Computed values

Crystal; Case; Theory; Remark; Stable charge across the gap of Ge [e]
oxygen vacancy (V_O) in the vicinity of the GeO₂/Ge(111) interface; 3.6 Å into the amorphous GeO2 from interface 1, at a site bonded to 2 Ge; r²SCAN; "one site in one model; shallow levels aren't counted"; 0.00
interstitial H near the HfO₂/Ge(001) interface; 3.9 Å into the Ge from interface 1, the upper (001) face of Ge against HfO2, bonded to 1 Ge at charge +1, bonded to 1 Ge at charge -1; HSE; "one site in one model; shallow levels aren't counted; includes a wider rearrangement of the stack; its depth differs with its charge"; 1